tetragonal PbAu2Y2 in P42/mnm, no. 136 by DFT (PBEsol) → cell volume per atom 23 Å³ per atom
TiFeNiAl in F-43m by DFT-LDA → density of states within about 0.4 eV of the Fermi energy 0.772 states/eV per atom, largest local magnetic moment (spin contribution) 0.000 μB
Ba2CdSe2F2 in P-4m2, S substituting for F (site 1 of 2), 1 in 8 by r2SCAN meta-GGA → M_tot per cell 1 μB, largest local magnetic moment (spin contribution) 0.346 μB
YIrGa in Pnma, (001) surface, 3.8 Å film by DFT-LDA → work function 2.6 eV
In6ReO12 in R-3 by HSE06 hybrid DFT → calculated largest energy gap near the Fermi level 1.837 eV, calculated energy of the lowest unoccupied state relative to the highest occupied state 1.234 eV, largest local magnetic moment (spin contribution) 0.807 μB
Ga8Pd6Mg, (10-11) film, about 12 Å thick, orientation given in the ordered crystal's axes, with indium in place of the outermost gallium by DFT (PBEsol) → density of states within about 0.2 eV of the Fermi energy 0.307 states/eV per atom
TiSiNbGe3 in C2 by DFT (PBEsol) → density of states within about 0.4 eV of the Fermi energy 0.342 states/eV per atom
monoclinic MoWSTe3 in Cm, no. 8, iodine at the tellurium position (I(Te)) (site 1 of 3), 1 out of 12 by DFT-LDA (remark: doubtful) → M_tot per cell 0.041 μB, largest local magnetic moment (spin contribution) 0.015 μB